Calculated properties

1. the reaction H2* → 2 H* on Ru(0001) precovered with 1.3 chd per nm², 1.59 nm² cell, chd: 1,3-cyclohexadiene: harmonic transition-state theory on r2SCAN+rVV10//rev-vdW-DF2 (remark: the same calculation in rev-vdW-DF2 missed its lab check on clean surfaces' barriers; the search may have missed a lower arrangement of the layer) log10 k_f(200 °C) in s⁻¹ 11.6, log10 k_f(300 °C) in s⁻¹ 11.8, log10 k_f(400 °C) in s⁻¹ 12.0, log10 k_b (s⁻¹ per site, unit coverages) at 300 °C 6.0, common logarithm of the reaction probability per surface collision from the gas phase at 300 °C, layer blocking not included 0.0
2. the reaction Mo(N(CH3)2)4* + O* → Mo(CH3NCH2)(N(CH3)2)3* + OH* on Mo(321): harmonic transition-state theory on r2SCAN+rVV10//rev-vdW-DF2 (remark: the same calculation in rev-vdW-DF2 missed its lab check on barriers) log10(k_f/s⁻¹) at 200 °C, per site at unit coverages 3.0, log10(k_f/s⁻¹) at 300 °C, per site at unit coverages 4.9, log10(k_f/s⁻¹) at 400 °C, per site at unit coverages 6.2, log10 k_b (s⁻¹ per site, unit coverages) at 300 °C 3.8
3. reaction Ir(EtCp)(cod)* → Ir(cyclo[C(CHCH3)CHCHCHCH])(cod)* + H* on Ir(111) precovered with 1.2 (EtCp) per nm², 1.61 nm² cell, cod: 1,5-cyclooctadiene: harmonic transition-state theory on RPBE//rev-vdW-DF2 (remark: the barrier may be too high, as the path starts above the reactants' lowest state; may be too fast, as any rise to the separated fragments isn't counted; the reactant is unbound in this method, so this means little) log10 k_f(200 °C) in s⁻¹ 1.9, log10 k_f(300 °C) in s⁻¹ 3.7, log10 k_f(400 °C) in s⁻¹ 5.0
4. the reaction CHCHCHCHCHO* → CHCHCHCHCO* + H* on Rh(111): harmonic transition-state theory on r2SCAN+rVV10//rev-vdW-DF2 (remark: the same calculation in rev-vdW-DF2 missed its lab check on barriers; the slab's lower magnetic state isn't used) log10 k_f(200 °C) in s⁻¹ 10.8, log10 k_f(300 °C) in s⁻¹ 11.2, log10 k_f(400 °C) in s⁻¹ 11.5, log10 k_b (s⁻¹ per site, unit coverages) at 300 °C 6.0
5. elementary step *C2H5 → *C2H4 + *H on the Ni/Si-terminated (010) facet of NiSi in the cell setting with b < a < c: harmonic transition-state theory on optB88-vdW//rev-vdW-DF2 (remark: the same calculation in rev-vdW-DF2 missed its lab check on barriers) log10 k_f(200 °C) in s⁻¹ -1.1, log10 k_f(300 °C) in s⁻¹ 1.3, log10 k_f(400 °C) in s⁻¹ 2.9, log10 k_b (s⁻¹ per site, unit coverages) at 300 °C -1.9